When CaAg2TeSe4 (space group Imma) is calculated with r2SCAN, the formation energy is -0.6 eV atom⁻¹.

When Rb₂Pt₃S₄ (space group Fmmm, orthorhombic) is calculated with r2SCAN+rVV10, the formation energy is -0.8 eV atom⁻¹.

When VTeSe₄ (space group P1̄, triclinic) is calculated with r2SCAN+rVV10, the formation energy is -0.4 eV atom⁻¹.

When La₃NiSiS₇ (space group P1, triclinic) is calculated with r2SCAN, the formation energy is -1.9 eV atom⁻¹.